DFT results

With PBEsol on HSE06 geometries, we obtain for Te on Si's site in diamond cubic Si (space group Fd-3m) (charge +1, spin 1/2, about Td symmetry, nucleus: Si with 4 Si at 2.35 to 2.36 Å, 5.76 Å from the atom with the most spin, mean of 12 alike) (remark: probably depends on the cell's size; sensitive to the k-mesh) a net spin within the atom's Voronoi cell of 0.005 electrons.
Calculations on titanium at the hafnium position in monoclinic HfO₂ (charge -2, spin 1, about C1 symmetry, nucleus: Ti with 7 O at 2.14 to 2.34 Å, part of the defect and with the most spin) with HSE06 yield a net spin within the atom's Voronoi cell of 1.616 electrons, a s-projected spin magnetization within the atom's PAW sphere of 0.008 electrons, a p-projected spin magnetization within the atom's PAW sphere of 0.011 electrons and a d contribution to the site's PAW-sphere spin magnetisation of 1.516 electrons.
With r²SCAN on HSE06 geometries, we obtain for a defect pair of the carbon vacancy and germanium at the silicon position in 4H-SiC (space group P6₃mc) (4H polytype, charge +1, spin 1/2, on the hexagonal site of Si and the quasi-cubic site of C, about Cs symmetry, nucleus: Si with 4 C at 1.87 to 1.88 Å, 3.07 Å from the atom with the most spin) a net spin within the atom's Voronoi cell of 0.006 electrons.